DFT results

At the DFT (PBE) level, Cu3Zn2Sr [P6/mmm, #191] shows an electronic density of states near the Fermi level (within about 0.4 eV) of 0.377 states/eV per atom. According to rVV10, a neutral H(i) center in Al6NbTi [C2/m, #12] (24-atom cell) has an electronic density of states near the Fermi level (within about 0.4 eV) of 0.257 states/eV per atom. According to PBE+D3(BJ), W3MoTe7Se [Pm] has an electronic density of states near the Fermi level (within about 0.4 eV) of 0.300 states/eV per atom and a W3MoTe8–W3MoSe8 mixing energy (Pm endmembers as reference) of 15.32 meV atom⁻¹. According to DFT (LDA), MoSeTe [Pm, #6] has an electronic density of states near the Fermi level (within about 0.4 eV) of 0.355 states/eV per atom. According to TPSS, magnesium silver antimonide [I-4m2, #119] (under +1.2% of biaxial strain in the (001) plane) has an electronic density of states near the Fermi level (within about 0.4 eV) of 0.153 states/eV per atom. According to r2SCAN+D3(BJ), ordered Mg0.5Cd0.5Cu2 [I-4m2, #119] has an electronic density of states near the Fermi level (within about 0.4 eV) of 0.369 states/eV per atom. According to rVV10, SnZrTe4 [P-3m1, #164] has an electronic density of states near the Fermi level (within about 0.4 eV) of 0.461 states/eV per atom. At the AM05 level, a substitutional vanadium impurity at the Ti site (next to 3 S and 3 Se) in Ti3SeS2 [P-6m2, #187] (16.7% V) shows an electronic density of states near the Fermi level (within about 0.4 eV) of 0.451 states/eV per atom. At the DFT (LDA) level, an O(N) center (next to 4 Ti and 2 Zr) in ordered Zr0.5Ti0.5N [P4/mmm, #123] (6.25% O) shows an electronic density of states near the Fermi level (within about 0.4 eV) of 0.402 states/eV per atom. According to optB88-vdW, NbW2MoS8 [P-6m2] (remark: doubtful) has an electronic density of states near the Fermi level (within about 0.4 eV) of 0.190 states/eV per atom. At the vdW-DF-C09 level, MgLi7 [P-6m2, #187] shows an electronic density of states near the Fermi level (within about 0.4 eV) of 0.448 states/eV per atom. According to DFT (PBE), a Ca(Zr) center in zirconium [Cmcm, #63] (under -1.5% of biaxial strain in the (10-10) plane, 6.25% Ca) has an electronic density of states near the Fermi level (within about 0.4 eV) of 1.108 states/eV per atom. According to DFT (PBEsol), a Si(Ga) center (site 2 of 2) in GaB2As3 [P3m1, #156] (16.7% Si) has an electronic density of states near the Fermi level (within about 0.4 eV) of 0.219 states/eV per atom. According to DFT (LDA), Sc4BaSi3 [P4/mmm, #123] has an electronic density of states near the Fermi level (within about 0.4 eV) of 0.754 states/eV per atom. At the DFT (PBE) level, V3HfSi4Ge4 [C222, #21] shows an electronic density of states near the Fermi level (within about 0.4 eV) of 0.474 states/eV per atom. According to DFT (PBE), a neutral V(Nb) center in MoNbTaSi6 [P2, #3] (36-atom cell) has an electronic density of states near the Fermi level (within about 0.4 eV) of 0.305 states/eV per atom.